Computed values

According to DFT (r2SCAN), RuSeTe (0 0 1) (#198) (film thickness 9.2 Å) has an E_vac − E_VBM of 5.0 eV. At the DFT-PBEsol level, a (110)-cut slab of C2Mg (around 14 angstroms thick, outermost carbon swapped out for germanium) shows an E_vac − E_VBM of 5.3 eV. At the rev-vdW-DF2 level, a sheet of MoSTe (Pmmn) (2 layers) shows an E_vac − E_VBM of 5.2 eV. According to DFT (r2SCAN), tetragonal ClOY (1 0 0) (#129) (film thickness 7.7 Å) has an E_vac − E_VBM of 7.0 eV. According to HSE12, MoO4Sr (1 0 0) (#63) (film thickness 3.8 Å) has an E_vac − E_VBM of 8.6 eV. At the N12-SX level, the (11-20) surface of β-SrCN2 (R-3m) (5.9 Å film) shows an E_vac − E_VBM of 4.2 eV. According to HISS, a neutral oxygen vacancy in a sheet of AsCuO2 (32 atoms/cell) (remark: doubtful) has an E_vac − E_VBM of 5.4 eV. According to DFT-PBEsol, F5K2Ti (1 0 0) (#71) (film thickness 4.0 Å) has an E_vac − E_VBM of 1.6 eV.